First-principles data

CdPuO2(TeO3)2 (C2/m) was studied in r²SCAN+rVV10 shifted to the HSE06 gap, where its n (λ = 589 nm, E at 52° to a) equals 1.99, its refractive index n_b at 589 nm equals 2.13 and its refractive index n for 589 nm light polarised at 31° to the c axis equals 2.23.